Computed values

With r2SCAN, we obtain for an O atom (neighbours Ga at 1.85 Å (which has 4 O), Ga at 1.93 Å (5 O), In at 2.23 Å (5 O); 2.57 Å from the defect) at an O vacancy (charge 0; the missing O was bonded to 1 In, 1 Ga and 1 Zn; nearest metals Zn at 1.7 Å, In at 1.8 Å, Ga at 2.4 Å, Zn at 2.9 Å and In at 3.2 Å) in amorphous multicomponent oxide with In, Ga and Zn cations in a mole ratio of 2:1:2 (remark: not checked against measurements; a learned potential made the glass; with the core hole its sign may differ) an initial-state O 1s core-level binding energy shift relative to the O average in the defect-free film of 0.08 eV and an initial-state O 1s core-level shift (CLS) from the same atom's binding energy in the pristine structure of 0.47 eV.
Calculations on H diffusion toward the bulk at the Ir(100) surface (θ_H = 1.7 atoms/nm², lowest surface minimum → lowest subsurface minimum ≤ 2.15 Å deep, tunneling excluded) with r2SCAN+rVV10 + harmonic transition-state theory on rescaled rev-vdW-DF2 geometries and vibrations (remark: the real surface reconstructs, unlike this one; not fully relaxed) yield a log₁₀ k (T = 200 °C, k in s⁻¹) of -9.8, a log₁₀ k (T = 300 °C, k in s⁻¹) of -5.8 and a log₁₀ k (T = 400 °C, k in s⁻¹) of -3.0.
Calculations on a doubly H-occupied O vacancy in amorphous indium gallium zinc oxide (In:Ga:Zn = 2:3:1) (mean of the values at the individual sites) with HSE06 (remark: a learned potential made the glass; not checked against measurements) yield a lowest one-step barrier height ΔE‡ from a pair of M–H species to M–H plus hydroxyl (q = 0) of 1.43 eV.
Calculations on the reaction Al(N(CH3)2)2(EtCp)* → Al(N(CH3)2)2* + (EtCp)* on Al/Ni-terminated NiAl(110) with rev-vdW-DF2 (remark: this method puts whole depositions too far uphill) yield a reaction energy E_rxn, non-interacting separate adsorbates of -0.01 eV.